DFT results

## Mg2HgSe3 in Cc, mobile holes (h⁺)
HSE06 with spin–orbit coupling results
highest power factor over relaxation time (300 K): 10 ×10¹⁰ W/(m K² s)
highest power factor over relaxation time (600 K): 23 ×10¹⁰ W/(m K² s)
highest power factor over relaxation time (900 K): 34 ×10¹⁰ W/(m K² s)

## Sb2AsS2 in C2/m, conduction electrons
HSE06 with spin–orbit coupling results
highest power factor over relaxation time (300 K): 10 ×10¹⁰ W/(m K² s)
highest power factor over relaxation time (600 K): 33 ×10¹⁰ W/(m K² s)
highest power factor over relaxation time (900 K): 59 ×10¹⁰ W/(m K² s)